DFT results

compound  symmetry  functional  remark  energy of mixing from CdSe and MgSe in the P3121 structure [meV/atom]
magnesium cadmium selenide Mg₅CdSe₆  C2/m, no. 12  MACE-MPA-0 (machine-learned potential)  doubtful: a label or description may not fit the structure that was computed  17.49